| Compound | System | Functional | Remark | Shift of the onset of the O K-edge absorption (relative to the same atom without the defect) [eV] | Shift of the centroid of the O K-edge absorption (relative to the same atom without the defect) [eV] |
|---|---|---|---|---|---|
| amorphous InGaZnO4 (cooled at 270 K/ps) | O atom (neighbours Ga at 1.86 Å (which has 4 O), Zn at 1.96 Å (5 O), In at 2.22 Å (6 O), In at 2.30 Å (5 O); 1.55 Å from the defect) at an O vacancy (charge +2; the missing O was bonded to 3 In and 1 Zn; nearest metals In at 1.8 Å, Zn at 2.2 Å, In at 2.4 Å, In at 2.6 Å and Zn at 3.3 Å) | r²SCAN with a full core hole | such values missed their lab check; a learned potential made the glass; includes a lasting rearrangement of the glass | 0.39 | 0.22 |